First-principles data

- calcite-type gallium borate (space group R-3c, No. 167): HSE06@PBE calculated electronic band gap 5.55 eV
- BaSrHf2O6 (space group P4/mmm), +2% uniaxial strain along [110]: GLLB-SC (remark: doubtful) direction-averaged hole mass mh (harmonic mean) 1.522 mₑ
- Ruddlesden-Popper Ba2SnO4 (space group I4/mmm), +1.5% biaxial strain in the (110) plane: PBEsol calculated electronic band gap 2.63 eV
- Sr2ZrSnO6 (space group I4/m, No. 87), (110) biaxial strain, ε = +1%: PBEsol volume per atom 13.6 Å3/atom
- orthorhombic iron disulfide: PBEsol Voigt–Reuss–Hill shear modulus 138.9 GPa, polycrystalline Young's modulus (Hill) 329.0 GPa, VRH Poisson's ratio 0.184, aggregate compressional wave velocity VP 8.387 km/s, polycrystalline transverse sound velocity 5.218 km/s; vs experimental value: FeS2 (pyrite, Pa-3): shear modulus 125.7 GPa (single crystal, 298 K), Young's modulus 299.9 GPa, Poisson's ratio 0.16 (isotropic mean value for mineral), longitudinal speed of sound 8.1 km/s (isotropic polycrystalline average), transverse speed of sound 5.05 km/s (mean value for mineral)
- ScCu3Se3 (space group R-3, No. 148), at a pressure of 10 GPa: r2SCAN direction-averaged hole mass mh (harmonic mean) 0.322 mₑ
- Ba2ZrNbO6 (space group Fm-3m, No. 225): MACE-MPA-0 (machine-learned potential) aggregate compressional wave velocity VP 6.361 km/s, polycrystalline transverse sound velocity 3.491 km/s, θD^el 471.2 K
- tetragonal molybdenum dioxide: PBEsol+U density of states within about 0.4 eV of the Fermi energy 0.338 states/eV per atom
- Hg3S2Te (space group C2): PBE+D3(BJ) volume per atom 26.1 Å3/atom
- ordered ZrS1.5Se0.5 (space group P3m1, No. 156): PBE+D3(BJ) a 3.654 Å, cell parameter along the c axis 11.57 Å, D_calc 4.439 g cm⁻³, mean nearest-neighbor separation 2.574 Å
- Pb2SnTiO6 (space group Fm-3m, No. 225): PBEsol+U direction-averaged hole mass mh (harmonic mean) 0.786 mₑ
- CoNiAl2 (space group P4/mmm), +1.2% biaxial strain in the (100) plane: PBEsol lowest optical-branch frequency at the BZ center (negative for an imaginary mode) 179.9 cm^-1
- Mn2Mo (space group P63/mmc, No. 194): PET-OMat-S (machine-learned potential) second-order elastic constant C44 82.67 GPa, VRH Poisson's ratio 0.338, aggregate compressional wave velocity VP 6.438 km/s, polycrystalline transverse sound velocity 3.185 km/s, θD^el 460.9 K
- Cd2Mn3O8 (space group C2/m), +1.5% biaxial strain in the (010) plane: PBEsol+U maximum local spin moment 2.958 Bohr magnetons
- SnSi7Ge8 (space group Cm), +1.2% biaxial strain in the (100) plane: PBE d_max from Ge to its first coordination shell 2.660 Å, strain along the (100) plane normal -0.417 %
- Na3LiNb4O12 (space group C2), +1.5% biaxial strain in the (001) plane: PBEsol volume per atom 13.8 Å3/atom
- lithiophilite (lithium manganese phosphate), biaxially strained by +2.4% in the (001) plane, cell otherwise fixed: PBE total magnetic moment per atom 0.71 Bohr magnetons per atom
- K3AgCr2O8 (space group P-3m1, No. 164), at the lattice parameters of K3NaCr2O8: PBEsol average electron effective mass 2.52 mₑ
- SrCaZr2O6 (space group P4/mmm, No. 123): rigid-ion Morse (force field) lowest optical-branch frequency at the BZ center (negative for an imaginary mode) -84.69 cm^-1
- Ta3MoO6 (space group R3), +0.5% uniaxial strain along [0001]: PBEsol mean transverse normal strain -0.190 %
- WMo2S6 (space group Cm), +3% biaxial strain in the (001) plane, other dimensions held: GFN1-xTB (tight binding) (remark: doubtful) average electron effective mass 0.70 mₑ
- MgCu2O4 (space group I41/amd): PBE volume per atom 12.0 Å3/atom
- WGeSi (space group Cmmm, No. 65), (001) biaxial strain, ε = +1.2%: PBE a 4.710 Å, b 8.172 Å, cell parameter along the c axis 4.630 Å, D_calc 10.61 g cm⁻³, mean nearest-neighbor separation 2.659 Å, minimum distance from Si to its nearest neighbors 2.623 Å
- In3Ga3N4Sb2 (space group Cm), +1.5% biaxial strain in the (100) plane: PBEsol (remark: doubtful) energy difference ΔE with respect to the unstrained lattice 3.250 meV atom⁻¹